Calculated properties

## GdAlO$_3$(100) (Pnma) with a TaAs$_2$(100) (C2/m) overlayer
r²SCAN+rVV10 results
remark: this method failed a lab check: work of separation
ideal work of separation (W$_{sep}$): 1.13 J/m²

## Au(111) on LaGaO3(120) (orthorhombic perovskite structure)
r²SCAN+rVV10 results
remark: this method failed a lab check: a work of adhesion's change between two substrates
separation work: 0.82 J/m²
min(W$_{sep}$, 2γ_metal): 0.82 J/m²
Young's contact angle: 109 °

## I-42d ZnSnP2(110) on P-4m2 Ga2AsP(112) [zincblende (110)], fit 3
HSE06 results
remark: not checked against measurements
VBO (ZnSnP$_2$ − Ga$_2$AsP): -0.13 eV
CBO (ZnSnP$_2$ − Ga$_2$AsP): -0.17 eV

## AgCd$_2$GaS$_4$(100) (Pmn2$_1$) with a Ta$_2$C(10$\bar{1}$0) (P$\bar{3}$m1) overlayer
r²SCAN+rVV10 with HSE06 band edges results
remark: this method failed a lab check: a barrier's change between two metals on one substrate
electron Schottky barrier: 0.26 eV
hole Schottky barrier: 1.96 eV

## Al-terminated Ti$_2$AlC(0001)–Sn(100) interface
r²SCAN+rVV10 results
remark: this method failed its lab check
separation work: 1.39 J/m²
min(W$_{sep}$, 2γ_metal): 1.19 J/m²
Young's contact angle: 0 °

## SrCaGe(100) (Pnma)/ZnWO$_4$(010) (P2/c)
r²SCAN+rVV10 with HSE06 band edges results
VBO (SrCaGe − ZnWO$_4$): 3.84 eV
CBO (SrCaGe − ZnWO$_4$): 0.34 eV

## Na as an interstitial at the interface of SiO2 on Si(001), rough model, 1.69×10¹⁴ per cm²
HSE06 results
remark: energies inside the insulator are largely the cost of charging the slab; an idealized interface; this method failed its lab check
energy change on moving from the main interface site to an interstitial site in the bulk of silicon: 2.35 eV
energy of an interstitial at the interface relative to the main interface site: 0.00 eV

## BeTe(110) (F$\bar{4}$3m) with a Ni$_3$B(010) (Pnma) overlayer
r²SCAN+rVV10 results
shortest nearest-neighbour distance across the interface: 2.09 angstrom
interface dipole potential step ΔV: 0.41 eV

## amorphous Si0.8P0.2O2.1 on monolayer MoSe2
r²SCAN with hybrid band edges results
remark: a learned potential made the glass; this method failed its lab check
conduction band offset (Si$_{0.8}$P$_{0.2}$O$_{2.1}$ minus MoSe$_2$): 2.487 eV
valence band offset (barrier for holes from MoSe$_2$ into Si$_{0.8}$P$_{0.2}$O$_{2.1}$): 4.941 eV

## BP(110) (F$\bar{4}$3m) with an YPt$_2$(110) (Fd$\bar{3}$m) overlayer
r²SCAN+rVV10 results
remark: this method failed a lab check: work of separation
ideal work of separation (W$_{sep}$): 2.53 J/m²

## TaB contact on InGaP$_2$(001)
r2SCAN results
interfacial energy: 1.51 J/m²

## Y$_2$S$_3$(10$\bar{1}$) (P2$_1$/m) with a HfIr$_3$(100) (Pm$\bar{3}$m) overlayer
r²SCAN+rVV10 results
shortest nearest-neighbour distance across the interface: 2.32 angstrom
interface dipole potential step ΔV: 1.68 eV

## ScB$_2$(10$\bar{1}$1)–Bi(0001) interface
r²SCAN+rVV10 results
separation work: 1.00 J/m²
Young's contact angle: 0 °
film–substrate separation: 2.41 angstrom

## interface of Ge$_{0.28125}$Si$_{0.71875}$ with Ge, (001) orientation, at the in-plane lattice constant of Si$_{0.25}$Ge$_{0.75}$
HSE06 + SOC results
CBO (Ge − Ge0.28125Si0.71875): 0.498 eV
VBO (Ge0.28125Si0.71875 − Ge): -0.520 eV
calculated energy gap of Ge0.28125Si0.71875: 0.725 eV
calculated energy gap of Ge: 0.704 eV

## Ga$_2$AsP(100) (P$\bar{4}$m2) [zincblende (110)] with a TbTe(100) (Fm$\bar{3}$m) overlayer
r²SCAN+rVV10 results
shortest nearest-neighbour distance across the interface: 2.70 angstrom
interface dipole potential step ΔV: -1.12 eV

## tetragonal zirconia-structured ZrO$_2$(101)–Pd(111) interface
r²SCAN+rVV10 with HSE06 band edges results
electron Schottky barrier: 2.50 eV